Calculated properties

Q: What does ωB97M-V/SMD//B3LYP-D4 give for the first transition state in the aqueous cleavage of the Si-Si bond of SiH2(OH)-SiH2OH (a cluster model of silicon) by HF2⁻ (3 further explicit waters, etchant at 1 mol/L, associative path; at this point: Si-F forms and 2 H transfers)?
A: The Si-Si Wiberg bond order (bond to the leaving group) is 0.93, the intrinsic atomic orbital charge on the central Si is 0.80 e, the intrinsic atomic orbital charge on the leaving Si is 0.81 e and the Si-F Wiberg bond order (forming bond) is 0.13.

Q: What does HSE06 on r2SCAN geometries give for a Zn atom (bonded to 5 O; 3.52 Å from the defect) at an O vacancy (charge 0; the missing O was bonded to 2 In and 2 Zn; nearest metals In at 1.4 Å, Zn at 2.0 Å, Zn at 2.0 Å, Zn at 3.3 Å and Ga at 3.3 Å) in amorphous InGaZnO4 cooled from the melt at 270 K/ps (remark: such values missed their lab check; a learned potential made the glass; the structure isn't a minimum in HSE06; includes a lasting rearrangement of the glass)?
A: The quadrupole coupling C_Q of ⁶⁷Zn is -16.4 MHz.

Q: What does DFT-r2SCAN give for an asymmetric Σ3 (22-1)//(001) tilt boundary about [1-10] in BCC Ta (remark: not checked against measurements)?
A: The work of separation to the crystal's plain, relaxed faces is 4.63 J/m² and the work of cleaving the perfect crystal on the boundary's planes is 5.54 J/m².

Task: estimate the transition-state theory on rev-vdW-DF2//r2SCAN+rVV10 result for (cyclopentadienyl)tris(dimethylamido)hafnium adsorbed on a full inhibitor layer of acetylacetone (enol) (bound by Hacac → C5H7O2* + ½ H2; 2.5 per nm²) on clean Ru(0001) (1.57 nm² cell) (remark: not checked against measurements; with estimated vibrations).
Answer: Arrhenius activation energy of molecular desorption (250 °C) 0.75 eV, log10 of the rate constant of molecular desorption in s⁻¹ (150 °C) 10.1, log10 of the rate constant of molecular desorption in s⁻¹ (250 °C) 11.8 and log10 of the rate constant of molecular desorption in s⁻¹ (350 °C) 13.0